{"compound": "gaseous SiMeBr2", "system": "name: dibromo(methyl)silicon", "method": "binary-encounter-Bethe (BEB) theory on G0W0 levels//ωB97X-D3(BJ)", "remark": "not checked against measurements", "k_ion (Maxwellian electrons, k_BT = 2 eV) [m³/s]": 5.5e-16, "k_ion (Maxwellian electrons, k_BT = 3 eV) [m³/s]": 4.2e-15, "k_ion (Maxwellian electrons, k_BT = 5 eV) [m³/s]": 2.5e-14, "k_ion (Maxwellian electrons, k_BT = 10 eV) [m³/s]": 1.2e-13}
{"compound": "gaseous BMe(NH3)", "system": "name: ammine(methyl)boron", "method": "binary-encounter-Bethe (BEB) theory on G0W0 levels//ωB97X-D3(BJ)", "remark": "not checked against measurements", "k_ion (Maxwellian electrons, k_BT = 2 eV) [m³/s]": 1.8e-15, "k_ion (Maxwellian electrons, k_BT = 3 eV) [m³/s]": 7.4e-15, "k_ion (Maxwellian electrons, k_BT = 5 eV) [m³/s]": 2.7e-14, "k_ion (Maxwellian electrons, k_BT = 10 eV) [m³/s]": 9.4e-14}
{"compound": "gaseous SiCpCl3", "system": "name: trichloro(cyclopentadienyl)silane", "method": "binary-encounter-Bethe (BEB) theory on G0W0 levels//ωB97X-D3(BJ)", "remark": "not checked against measurements", "k_ion (Maxwellian electrons, k_BT = 2 eV) [m³/s]": 5.7e-16, "k_ion (Maxwellian electrons, k_BT = 3 eV) [m³/s]": 4.8e-15, "k_ion (Maxwellian electrons, k_BT = 5 eV) [m³/s]": 3.2e-14, "k_ion (Maxwellian electrons, k_BT = 10 eV) [m³/s]": 1.7e-13}
{"compound": "gaseous W(PF3)2", "system": "name: bis(trifluorophosphine)tungsten", "method": "binary-encounter-Bethe (BEB) theory on G0W0 levels//ωB97X-D3(BJ)", "remark": "not checked against measurements", "k_ion (Maxwellian electrons, k_BT = 2 eV) [m³/s]": 1.2e-15, "k_ion (Maxwellian electrons, k_BT = 3 eV) [m³/s]": 6.3e-15, "k_ion (Maxwellian electrons, k_BT = 5 eV) [m³/s]": 3e-14, "k_ion (Maxwellian electrons, k_BT = 10 eV) [m³/s]": 1.3e-13}
{"compound": "gaseous GeEt", "system": "name: ethylgermanium", "method": "binary-encounter-Bethe (BEB) theory on G0W0 levels//ωB97X-D3(BJ)", "remark": "not checked against measurements", "k_ion (Maxwellian electrons, k_BT = 2 eV) [m³/s]": 1e-15, "k_ion (Maxwellian electrons, k_BT = 3 eV) [m³/s]": 5.3e-15, "k_ion (Maxwellian electrons, k_BT = 5 eV) [m³/s]": 2.4e-14, "k_ion (Maxwellian electrons, k_BT = 10 eV) [m³/s]": 9.5e-14}
{"compound": "gaseous BCl2(OSiMe3)", "system": "name: dichloro(trimethylsiloxy)borane", "method": "binary-encounter-Bethe (BEB) theory on G0W0 levels//ωB97X-D3(BJ)", "remark": "not checked against measurements", "k_ion (Maxwellian electrons, k_BT = 2 eV) [m³/s]": 3.2e-16, "k_ion (Maxwellian electrons, k_BT = 3 eV) [m³/s]": 3.3e-15, "k_ion (Maxwellian electrons, k_BT = 5 eV) [m³/s]": 2.6e-14, "k_ion (Maxwellian electrons, k_BT = 10 eV) [m³/s]": 1.5e-13}
{"compound": "gaseous SiHF2Cl", "system": "name: chlorodifluorosilane", "method": "binary-encounter-Bethe (BEB) theory on G0W0 levels//ωB97X-D3(BJ)", "remark": "not checked against measurements", "k_ion (Maxwellian electrons, k_BT = 2 eV) [m³/s]": 5.1e-17, "k_ion (Maxwellian electrons, k_BT = 3 eV) [m³/s]": 6.7e-16, "k_ion (Maxwellian electrons, k_BT = 5 eV) [m³/s]": 6.2e-15, "k_ion (Maxwellian electrons, k_BT = 10 eV) [m³/s]": 4.2e-14}
{"compound": "gaseous AlCl2(NH2)", "system": "name: amidodichloroaluminium", "method": "binary-encounter-Bethe (BEB) theory on G0W0 levels//ωB97X-D3(BJ)", "remark": "not checked against measurements", "k_ion (Maxwellian electrons, k_BT = 2 eV) [m³/s]": 2.1e-16, "k_ion (Maxwellian electrons, k_BT = 3 eV) [m³/s]": 2.1e-15, "k_ion (Maxwellian electrons, k_BT = 5 eV) [m³/s]": 1.5e-14, "k_ion (Maxwellian electrons, k_BT = 10 eV) [m³/s]": 8.4e-14}